ScInS2 (P63/mmc) by MACE-MPA-0 (machine-learned potential) (remark: without LO-TO splitting) => ω_max(Γ) 352 cm⁻¹